Calculated properties

[GGA-PBEsol] trigonal CdMnTe2 (10-10) surface (P-3m1, No. 164), 3.7 Å film (remark: not the ground state): WF = 4.60 eV
[PET-OMat-S (machine-learned potential)] orthorhombic YAl2N3 (110) surface (Cmc2_1, No. 36), 15.0 Å film: surface energy per unit area = 1.54 J/m^2
[PET-MAD-S 1.6 (machine-learned potential)] hexagonal PbGe2C (P-6m2, No. 187): V/N = 20.9 Å³ per atom
[SCAN] germanium dioxide, thin film exposing the (001) face, about 7 Å thick: EA = 6.68 eV
[GGA-PBE] monoclinic ordered NaGa0.5Al0.5O2 (C2/m, No. 12), Ga_Al^{0}, 32-atom cell, from the pure elements (remark: doubtful: it includes the strain energy of another functional's geometry): formation enthalpy = 2.81 eV
[GGA-PBEsol] rhombohedral PbSiGe2 (R3m, No. 160): a = 4.168 angstrom, cell length c = 20.78 angstrom, crystallographic density D_x = 6.065 g/cm3, mean NN distance = 2.484 angstrom, minimum interatomic distance = 2.392 angstrom
[r²SCAN] MoRu3 (P63/mmc), (0001) surface, 6.4 Å film: calculated band gap = 0.00 eV
[DFT-LDA] trigonal TiSSe (P3m1, No. 156), 2D sheet, 1 layer: WF = 5.68 eV